Simulation summary

Task: estimate the DD-PBE0 on HSE06 geometries result for Sr on Zr's site next to a vacancy of O in monoclinic ZrO2 (space group P21/c) (charge -1, spin 1/2, on the O site with 3 Zr at a mean 2.09 Å, about C1 symmetry, nucleus: Zr with 7 O at 2.04 to 2.29 Å, 3.53 Å from the atom with the most spin) (remark: not checked against measurements).
Answer: e²qQ/h (⁹¹Zr) -22.4 MHz